DFT (r2SCAN) gives Sr2Hg3Al (P-6m2) a crystallographic density D_x of 7.941 g cm⁻³, a mean distance to the closest neighbouring atom of 3.053 Å, a lattice constant a of 4.922 Å, a lattice parameter c of 8.015 Å and a mean Hg–neighbor distance (3 nearest neighbors) of 2.841 Å. DFT (r2SCAN) gives V2FeS4 (Pm) a crystallographic density D_x of 4.178 g cm⁻³, a mean distance to the closest neighbouring atom of 2.258 Å, a lattice constant a of 8.765 Å, a cell length b of 3.237 Å, a lattice parameter c of 9.103 Å and a lattice parameter β (conventional cell) of 118.3 °. DFT (PBEsol) gives KNaPuCl6 (Cm) a crystallographic density D_x of 3.322 g cm⁻³, a mean distance to the closest neighbouring atom of 2.647 Å, a lattice constant a of 12.27 Å, a cell length b of 7.221 Å, a lattice parameter c of 7.059 Å and a lattice parameter β (conventional cell) of 123.9 °. DFT (PBEsol) predicts that ordered ZnTe0.25S0.75 (P-43m) has a crystallographic density D_x of 4.737 g cm⁻³, a mean distance to the closest neighbouring atom of 2.378 Å, a lattice constant a of 5.541 Å, a mean S–neighbor distance (4 nearest neighbors) of 2.355 Å and a mean Te–neighbor distance (4 nearest neighbors) of 2.546 Å. DFT (r2SCAN) gives Li5Cu (Amm2) a crystallographic density D_x of 1.622 g cm⁻³, a mean distance to the closest neighbouring atom of 2.715 Å, a lattice constant a of 4.663 Å, a cell length b of 2.802 Å, a lattice parameter c of 15.40 Å and a mean Li–neighbor distance (12 nearest neighbors) of 2.900 Å. DFT (r2SCAN) gives MoW3Cr9 (R3m) a crystallographic density D_x of 11.09 g cm⁻³, a mean distance to the closest neighbouring atom of 2.448 Å, a lattice constant a of 4.719 Å, a lattice parameter c of 25.99 Å, a mean W–neighbor distance (15 nearest neighbors) of 2.805 Å and a mean Mo–neighbor distance (15 nearest neighbors) of 2.807 Å. DFT (r2SCAN) gives Zr2TiV6Mn3 (Immm) a crystallographic density D_x of 6.836 g cm⁻³, a mean distance to the closest neighbouring atom of 2.524 Å, a lattice constant a of 4.275 Å, a cell length b of 8.842 Å, a lattice parameter c of 9.007 Å and a mean Ti–neighbor distance (14 nearest neighbors) of 2.784 Å. DFT (PBEsol) predicts that PtCo2Rh3Al6 (Cmmm) has a crystallographic density D_x of 8.511 g cm⁻³, a mean distance to the closest neighbouring atom of 2.496 Å, a lattice constant a of 4.124 Å, a cell length b of 12.35 Å, a lattice parameter c of 6.002 Å and a mean Co–neighbor distance (8 nearest neighbors) of 2.489 Å. DFT (PBEsol) predicts that CoNi4Ag3 (Cmmm) has a crystallographic density D_x of 10.06 g cm⁻³, a mean distance to the closest neighbouring atom of 2.556 Å, a lattice constant a of 7.274 Å, a cell length b of 7.600 Å, a lattice parameter c of 3.688 Å and a mean Ni–neighbor distance (12 nearest neighbors) of 2.623 Å. DFT (r2SCAN) predicts that Sc2HfZr3Al6 (Imm2) has a crystallographic density D_x of 5.094 g cm⁻³, a mean distance to the closest neighbouring atom of 2.971 Å, a lattice constant a of 4.286 Å, a cell length b of 8.322 Å, a lattice parameter c of 12.87 Å and a mean Zr–neighbor distance (12 nearest neighbors) of 3.001 Å. DFT (PBEsol) predicts that V2Fe4Ni5Pt (I4mm) has a crystallographic density D_x of 9.871 g cm⁻³, a mean distance to the closest neighbouring atom of 2.492 Å, a lattice constant a of 3.552 Å, a lattice parameter c of 21.70 Å, a mean Pt–neighbor distance (12 nearest neighbors) of 2.579 Å and a mean Ni–neighbor distance (12 nearest neighbors) of 2.517 Å. DFT (r2SCAN) gives LaYFe2CSi2 (Cm) a crystallographic density D_x of 5.845 g cm⁻³, a mean distance to the closest neighbouring atom of 2.169 Å, a lattice constant a of 10.76 Å, a cell length b of 3.972 Å, a lattice parameter c of 6.943 Å and a lattice parameter β (conventional cell) of 128.7 °.